Computed values

formula, symmetry, system, method, result
Ag2Au intermetallic, "I4/mmm, #139", +1% biaxial strain in the (001) plane, MACE-MPA-0 (machine-learned potential), energy difference ΔE with respect to the unstrained lattice 0.773 meV per atom; average in-plane stress (tensile positive) 0.661 GPa
ScPd2Zn3 intermetallic, "P6/mmm, #191", -, vdW-DF-C09, density of electronic states g(E) within roughly 0.2 eV on either side of the Fermi level 0.550 states/eV per atom
YLuGa2Te6 (yttrium lutetium gallium telluride), "Cm, #8", -, vdW-DF-cx, mh* (harmonic average over directions) 0.316 m₀
RuCoNiAl3, P4mm, -2% biaxial strain in the (001) plane, DFT-r2SCAN, atomic volume 11.9 Å³ per atom